PtZn3 (I4/mmm) by r2SCAN+SOC => density of states within about 0.2 eV of the Fermi energy 0.215 states/eV per atom, average electron speed at the Fermi level 9.715 10⁵ m/s
tetragonal Ga₂Ba (I4₁/amd, No. 141) by DFT (r2SCAN) => density of states within about 0.2 eV of the Fermi energy 0.990 states/eV per atom, ⟨ρλ⟩ (orientational average) 21.58 10⁻¹⁶ Ω m², ρλ figure of merit for basal-plane transport 18.39 10⁻¹⁶ Ω m², c-axis resistivity scaling figure of merit (ρ0λ) 33.05 10⁻¹⁶ Ω m²
TiAs (P-6m2), -1% biaxial strain in the (0001) plane by DFT (PBEsol) => density of states within about 0.2 eV of the Fermi energy 0.747 states/eV per atom, average electron speed at the Fermi level 2.640 10⁵ m/s, spin polarisation of the electronic states near the Fermi level -19.73 %, largest atomic spin magnetic moment 0.509 μ_B, E(ε) − E(0) 1.837 meV atom⁻¹, average in-plane normal stress (+ tensile, − compressive) -1.618 GPa
tetragonal AlWNbTi (P4mm, No. 99) by revTPSS => density of states within about 0.2 eV of the Fermi energy 0.568 states/eV per atom, average electron speed at the Fermi level 2.760 10⁵ m/s
tetragonal GaZn₂Sc (P4/mmm, No. 123) by DFT (r2SCAN) => density of states within about 0.2 eV of the Fermi energy 0.520 states/eV per atom, average electron speed at the Fermi level 6.321 10⁵ m/s, free-carrier plasma energy averaged over all directions 6.374 eV, intraband plasma frequency ωp (E ∥ ab) 6.313 eV, ħω_p,c 6.493 eV, ⟨ρλ⟩ (orientational average) 9.094 10⁻¹⁶ Ω m²
tetragonal strontium digallide (I4₁/amd, No. 141) by HSEsol => density of states within about 0.2 eV of the Fermi energy 0.483 states/eV per atom
cubic CuAg (Pm3̄m, No. 221), constrained to the PdCu lattice by rSCAN => density of states within about 0.2 eV of the Fermi energy 0.260 states/eV per atom, average electron speed at the Fermi level 13.62 10⁵ m/s
monoclinic WTa₂CN₂ (Cm, No. 8) by DFT (PBEsol) => density of states within about 0.2 eV of the Fermi energy 0.083 states/eV per atom, shear modulus (VRH average) 261.8 GPa, Young's modulus E in the Hill approximation 636.2 GPa, ⟨ρλ⟩ (orientational average) 81.03 10⁻¹⁶ Ω m², Voigt-Reuss-Hill Poisson ratio ν_VRH 0.215, aggregate compressional wave velocity VP 6.852 km s⁻¹